Computed values

Formula & Symmetry & Case & Functional & Remark & Result \\
\hline
ordered CdS$_{0.75}$Se$_{0.25}$ & P3m1 & Au atom occupying a Cd lattice site (site 4 of 4), 6.25% Au doping & DFT (PBE) & doubtful & total spin moment m$_{s}$ of the cell 0.444 Bohr magnetons; largest atomic spin magnetic moment 0.111 Bohr magnetons \\
Li$_{2}$ZnOSe & P4/mmm & Mn atom occupying a Li lattice site, 1 out of 16 & DFT (PBE) & doubtful: the moment doesn't fit the electron count, so bands are partly filled on this k-mesh & total spin moment m$_{s}$ of the cell 4.975 Bohr magnetons; largest atomic spin magnetic moment 3.753 Bohr magnetons \\
scandium indium gallium oxide ScInGa$_{2}$O$_{6}$ & R3 & Cd atom occupying an In lattice site, 1 out of 4 & optB88-vdW & doubtful: a missing or small moment may come from starting with too little spin, or none & total spin moment m$_{s}$ of the cell 0.000 Bohr magnetons; largest atomic spin magnetic moment 0.000 Bohr magnetons \\
FeOCl & P2/c & Sn substituting for Fe, 1 in 12 & r2SCAN meta-GGA & - & total spin moment m$_{s}$ of the cell 4.001 Bohr magnetons; largest atomic spin magnetic moment 3.959 Bohr magnetons \\
ilmenite lithium niobate & - & neutral Cu interstitial, supercell of 40 atoms & DFT (PBEsol) & doubtful & total spin moment m$_{s}$ of the cell 0.001 Bohr magnetons; largest atomic spin magnetic moment 0.000 Bohr magnetons \\
FeSi2 & P4/mmm & neutral B interstitial, 24-atom cell & r2SCAN meta-GGA & doubtful & total spin moment m$_{s}$ of the cell 2.544 Bohr magnetons \\
InAlPSb & R3m & neutral In vacancy, 28-atom cell & r2SCAN+rVV10 & doubtful: the moment doesn't fit the electron count, so bands are partly filled on this k-mesh & total spin moment m$_{s}$ of the cell 1.75 Bohr magnetons; largest atomic spin magnetic moment 0.267 Bohr magnetons \\
epsilon-molybdenum trioxide & - & Ta atom occupying a Mo lattice site, 1 out of 8 & rev-vdW-DF2 & - & total spin moment m$_{s}$ of the cell 1 Bohr magnetons; largest atomic spin magnetic moment 0.497 Bohr magnetons \\
In$_{6}$P$_{3}$As$_{2}$Sb & P$\bar{4}$m2 & neutral In-on-As antisite defect, supercell of 24 atoms & RPBE & doubtful & total spin moment m$_{s}$ of the cell 0.283 Bohr magnetons; largest atomic spin magnetic moment 0.083 Bohr magnetons \\
ordered SnS$_{1.5}$Se$_{0.5}$ & P3m1 & As atom occupying a S lattice site (site 2 of 3), +1% (0001) epitaxial strain, dopant fraction 1/12 & revPBE+D3(BJ) & doubtful & total spin moment m$_{s}$ of the cell 0.109 Bohr magnetons; largest atomic spin magnetic moment 0.021 Bohr magnetons \\
CuH$_{2}$AsO$_{4}$ & Pna2$_{1}$ & neutral H-site vacancy (site 1 of 2), supercell of 32 atoms & DFT (PBE) & - & total spin moment m$_{s}$ of the cell 1 Bohr magnetons; largest atomic spin magnetic moment 0.257 Bohr magnetons \\
MgZnSSe & P3m1 & neutral Zn vacancy, 36-atom cell & HSE06 hybrid DFT & doubtful & total spin moment m$_{s}$ of the cell 2 Bohr magnetons; largest atomic spin magnetic moment 0.236 Bohr magnetons \\
tetragonal strontium titanate & I4/mcm & neutral O-site vacancy (4-fold site), supercell of 40 atoms & DFT (PBEsol) & doubtful & total spin moment m$_{s}$ of the cell 0.399 Bohr magnetons; largest atomic spin magnetic moment 0.077 Bohr magnetons \\
ordered Ta$_{0.25}$Nb$_{0.75}$SSe & P3m1 & vanadium atom occupying a Nb lattice site (site 2 of 3), 1 out of 9 & PBE+D3(BJ) & - & total spin moment m$_{s}$ of the cell 2.396 Bohr magnetons; largest atomic spin magnetic moment 0.906 Bohr magnetons \\
AlP & Pa-3 & neutral P vacancy, 32-atom cell & revPBE & - & total spin moment m$_{s}$ of the cell 1 Bohr magnetons; largest atomic spin magnetic moment 0.051 Bohr magnetons \\
15R-zinc sulfide & R3m & P atom occupying a S lattice site (site 4 of 5), 1 out of 20 & r2SCAN+rVV10 & doubtful: the moment doesn't fit the electron count, so bands are partly filled on this k-mesh & total spin moment m$_{s}$ of the cell 0.714 Bohr magnetons; largest atomic spin magnetic moment 0.178 Bohr magnetons \\